Calculated properties

| Crystal | Space group | Functional | Remark | Transverse speed of sound in a polycrystal [km/s] | Elastic Debye temperature [K] |
|---|---|---|---|---|---|
| BaZn2Al4Ga | Immm, #71 | PET-MAD-S 1.6 (machine-learned potential) | - | 2.792 | 340.6 |
| Cs2Rb2Na8AsP3 | Fmm2, #42 | SevenNet-0 (machine-learned potential) | doubtful: it relaxed to a cell whose proportions differ from the given one's by over 8% | 1.882 | 194.4 |
| LaYNi2O5 | Pm | PET-MAD-S 1.6 (machine-learned potential) | - | 2.953 | 426.8 |
| Cd4Hg6Se4Te5S | Pm, #6 | PET-OMat-S (machine-learned potential) | - | 1.445 | 150.4 |
| ScFeGe | I4/mmm, #139 | GGA-PBEsol | - | 3.261 | 431.5 |
| InGaAs2 | P4/mmm | LDA | - | 2.188 | 265.9 |
| LaY2Ni2Au2 | P-1, #2 | MACE-MPA-0 (machine-learned potential) | - | 1.633 | 193.9 |
| La2InGe | Amm2 | GGA-PBEsol | - | 2.014 | 218.7 |
| V4Pd4AgAu3 | C2 | PET-OMat-S (machine-learned potential) | - | 2.385 | 320.6 |
| Mo6NiRh | Pm-3 | PET-OMat-S (machine-learned potential) | - | 2.774 | 377.1 |
| ordered K0.4Li0.6Br | C2/m, #12 | GGA-PBEsol | - | 1.695 | 188.7 |
| Ta3SiGe5 | C2, #5 | r²SCAN | - | 3.354 | 440.1 |
| Hf2ZrZnP | Cmc21 | PET-OMAD-S (machine-learned potential) | - | 2.283 | 285.4 |
| Mn3Fe6Co4Ni2 | P-1, #2 | MEAM (force field) | - | 2.645 | 391.1 |
| SrRuAlO6 | P312 | GGA-PBEsol | - | 2.986 | 424.9 |
| ZnPbSe2 | P4/mmm, #123 | HISS | - | 2.028 | 232.3 |